First-principles data

Formula & Space group & Functional & Remark & ΔH$_{mix}$ relative to Ga$_{2}$S$_{2}$Te (R$\bar{3}$m) and Ga$_{2}$S$_{2}$Se (R$\bar{3}$m) [meV/atom] \\
\hline
monoclinic Ga$_{6}$S$_{6}$Se$_{2}$Te & C2/m & DFT (LDA) & doubtful: it includes the strain energy of another functional's geometry & 11.22 \\
monoclinic Ga$_{6}$S$_{6}$SeTe$_{2}$ & C2/m & rMS-RPBEl & doubtful: it includes the strain energy of another functional's geometry & 9.104 \\